DFT results

Q: What does r2SCAN give for CuSeO₃ (0 1 0) (space group P1̄) (top layer O, then O and Cu, from the bulk band edges)?
A: The ionization potential is 6.31 eV.

Task: estimate the HSE06 result for the (10-10) surface of BiScWO6 (space group P-31c) (ending in Sc (out of ScW) over 2 O, 2 O, W (out of ScW) and 2 O, from the bulk band edges).
Answer: ionization potential 5.04 eV

Task: estimate the HSE06 result for monoclinic Li₂TiO₃ (1 0 1) (top layer Li₂TiO₃, then Li₂TiO₃, from the bulk band edges).
Answer: ionization potential 7.07 eV

Q: What does HSE06 give for the (0 0 1) surface of Sc₂(SeO₃)(SeO₄)(TeO₃) (space group P2₁/c) (top layer O, then O, Se and Te, from the bulk band edges)?
A: The ionization potential is 8.51 eV.

Task: estimate the r2SCAN result for thortveitite-type In₂Si₂O₇ (0 1 0) (top layer In, then 2 O, from the bulk band edges).
Answer: ionization potential 7.10 eV

Q: What does HSE06 give for NaReO₄ (1 1 2) (space group I4₁/a) (top layer O, then O, O and O, from the bulk band edges)?
A: The ionization potential is 9.15 eV.

Q: What does r2SCAN give for the (101) surface of La3IrO7 (space group Cmcm) (ending in O over O and O, from the bulk band edges)?
A: The ionization potential is 4.96 eV.

Q: What does HSE06 give for chalcopyrite MgSnP₂ (1 1 0) (top layer MgSnP₂, then MgSnP₂, from the bulk band edges)?
A: The ionization potential is 5.84 eV.